compound; space group; case; functional; result
Tl(0001) in contact with Sr-terminated cubic perovskite-type SrVO₃(001); -; -; r2SCAN+rVV10; vertical distance across the interface 3.20 Å
TiSn4O10; P-1; -; r2SCAN; polaron-renormalized hole effective mass 3.4 m₀
monoclinic CaS₄Ti₂; #12; -; HSE06; calculated VBM–CBM gap 0.9 eV
monoclinic Mn₂O₅W; #15; -; r2SCAN with spin–orbit coupling; orbital moment per W atom for M ∥ [1 0 0.89] -0.004 μ_B
tetragonal AlCo₂Ir₂V₂Zn; #115; 193Ir Mössbauer spectrum; r2SCAN; "quadrupole splitting ΔEQ of Ir 0.35 mm/s; Vzz(Ir) 2.24 ×10²¹ V/m²; η of the EFG at Ir 0.14"
tetragonal BaGe₂NiPd; #119; -; r2SCAN; "modulus of rigidity (G) 18.6 GPa; Young modulus 50.2 GPa; Poisson ratio (ν) 0.35; universal anisotropy 1.8"
KCdBe2F8; C2/m; -; r2SCAN shifted to the HSE06 gap; Vd 7.2
orthorhombic Ba₃Bi₃Pt₂; #63; -; r2SCAN+rVV10; "Vzz(Pt) 9.48 ×10²¹ V/m²; η of the EFG at Pt 0.42"